DFT results

[DFT (PBEsol)] wurtzite BP, +1.6% biaxial strain parallel to (112̄0): electron effective mass m* = 0.35 m0 [experiment: unstrained BP (zincblende, F-43m): electron mass 0.67 m_e (300 K)]
[PBEsol+D3(BJ)] SrZn₅ [P6/mmm]: electronic density of states near the Fermi level (within about 0.2 eV) = 0.356 states/eV per atom